{"formula": "Sc₂O₃ in non-crystalline form", "case": "reaction Sc-O + HF → Sc-F + H-O of one molecule with one Sc-O bond, lowest found in a search over such bonds", "xc": "r²SCAN on r²SCAN+rVV10 geometries", "remark": "the same calculation in r2SCAN+rVV10 missed its lab check on reaction energies; a learned potential made the glass; the search is unsure in glasses with a metal; the attacked bond doesn't fully break", "reaction energy (from the free gas and the empty glass, negative if favourable) [eV]": -1.76}
{"formula": "elementary step *CH₃CCH → *CH₂CCH + *H on tetragonal-phase MoSi₂(110) with mixed Mo/Si termination", "xc": "optB88-vdW//rev-vdW-DF2", "remark": "not checked against measurements", "reaction energy (each species adsorbed separately) [eV]": 0.56}
{"formula": "CH₃CH(CH₃)OH(a) → CH₃C(CH₃)OH(a) + H(a) on the Pt(111) facet", "xc": "RPBE//rev-vdW-DF2", "remark": "not checked against measurements", "reaction energy (each species adsorbed separately) [eV]": 0.10}
{"formula": "reaction Si2H6* → 2 SiH3* on Si-terminated PtSi(011) (axes b < a < c) precovered with 5.1 F per nm²", "case": "1.58 nm² cell", "xc": "RPBE//rev-vdW-DF2", "remark": "not checked against measurements; it may split as it lands", "reaction energy (each species adsorbed separately) [eV]": -0.11}
{"formula": "reaction Mo(acac)* + H* → Mo* + Hacac* on Mo(111)", "case": "Hacac: acetylacetone (enol), acac: acetylacetonate", "xc": "rev-vdW-DF2", "remark": "this method puts whole depositions too far uphill", "reaction energy (each species adsorbed separately) [eV]": 1.01}
{"formula": "elementary step HfHNF* → HfHN* + F* at the Hf/N-terminated (100) surface of HfN", "xc": "rev-vdW-DF2", "remark": "this method puts whole depositions too far uphill", "reaction energy (each species adsorbed separately) [eV]": 0.57}
{"formula": "(101)-oriented alpha-cristobalite SiO₂ with a silanol number of 4.9 OH/nm2 (all single silanols)", "case": "reaction O-AlMe(OiPr)* + N2H4 → O-Al(OiPr)(NHNH2)* + CH4 (co-reactant's ligand exchange; following O-H* + AlMe2(OiPr) → O-AlMe(OiPr)* + CH4; the grafted Al is bonded to one O and one OH of the surface), 1.63 nm² cell", "xc": "rev-vdW-DF2//r²SCAN+rVV10", "remark": "not checked against measurements", "reaction energy (from the separated reactants to the separated products) [eV]": -0.63, "reaction energy (from the separated reactants to the separated products, at the best site found) [eV]": -1.12, "reaction energy (from the separated reactants to the adsorbed products, before desorption) [eV]": -0.79, "desorption energy of the gaseous product [eV]": 0.16}
{"formula": "N,N'-dimethylacetamidinate detachment from adsorbed Al(Me-amd)(C₂H₅) on aluminum-terminated NiAl(100), leaving Al(C₂H₅)* and Me-amd*", "case": "Me-amd: N,N'-dimethylacetamidinate", "xc": "optB88-vdW//rev-vdW-DF2", "remark": "this method puts whole depositions too far uphill", "reaction energy (each species adsorbed separately) [eV]": -0.14}
{"formula": "reaction Co(tmeda)Cl* + AlH3Cl* → CoH(tmeda)Cl* + AlH2Cl* on Al/Co-terminated CoAl(110)", "case": "tmeda: tetramethylethylenediamine", "xc": "RPBE//rev-vdW-DF2", "remark": "this method puts whole depositions too far uphill; the program warned about an electronic state", "reaction energy (each species adsorbed separately) [eV]": -0.95}
{"formula": "surface reaction SiH₃Cl* → SiH₃* + Cl* on CsCl-type RuSi (110), Ru/Si-terminated, carrying 12.3 F per nm² beforehand", "case": "0.97 nm² cell", "xc": "rev-vdW-DF2", "remark": "not checked against measurements; the surface itself rearranges; the layer rearranges into a lower form than its reference; an adsorbed state may be short-lived; it may split as it lands; the layer has a lower arrangement that the search missed; may include a further rebuilding of the surface", "reaction energy (each species adsorbed separately) [eV]": 0.33}
{"formula": "the reaction CH2OH* → CHOH* + H* on Rh(100)", "xc": "rev-vdW-DF2", "remark": "not checked against measurements", "reaction energy (each species adsorbed separately) [eV]": -0.39}
{"formula": "dissociation of adsorbed Si₂H₆ into adsorbed SiH₃SiH₂ and H on the I-covered, Si-terminated TaSi₂(101̄2) surface (6.5 I nm⁻²)", "case": "1.53 nm² cell", "xc": "RPBE//rev-vdW-DF2", "remark": "not checked against measurements; the surface itself rearranges; an adsorbed state may be short-lived; the search may have missed a lower arrangement of the layer", "reaction energy (each species adsorbed separately) [eV]": 1.71}
{"formula": "the reaction CH3O* → HCHO* + H* on Al-terminated D023-ZrAl3(110)", "xc": "RPBE//rev-vdW-DF2", "remark": "not checked against measurements", "reaction energy (each species adsorbed separately) [eV]": 0.85}
{"formula": "B-doped silica glass with B/Si = 4/15 (simulated as Si₃₀B₈O₇₂)", "case": "reaction Si-O + NH3 → Si-NH2 + H-O of one molecule with one Si-O bond, mean over 3 typical bonds", "xc": "r²SCAN on r²SCAN+rVV10 geometries", "remark": "the same calculation in r2SCAN+rVV10 missed its lab check on reaction energies; the glass is a bond-switching model", "reaction energy (from the free gas and the empty glass, negative if favourable) [eV]": 1.15}
{"formula": "AlN(0001) surface with spectator H adatoms away from the reaction site", "case": "reaction Cl* + H* → HCl(g) (recombinative desorption) at two neighbouring top atoms (Al-Cl and Al-H), H on three top atoms in four, 1.00 nm² cell", "xc": "HSE06-D3(BJ)//r²SCAN+rVV10", "remark": "not checked against measurements", "reaction energy (to the separated products) [eV]": 4.39}
{"formula": "fluorine-terminated rutile SnO₂(110) at 9.3 F nm⁻²", "case": "ligand transfer F* + AlCl2(CH3) → Cl* + AlFCl(CH3), which hands Cl to a top Sn atom (originally bonded to 5 O and 1 F), 1.29 nm² cell", "xc": "r²SCAN+rVV10", "remark": "not checked against measurements; sensitive to the slab's thickness; the product has a lower form", "reaction energy (from the separated reactants to the separated products) [eV]": 1.29, "desorption energy of the gaseous product [eV]": 3.07}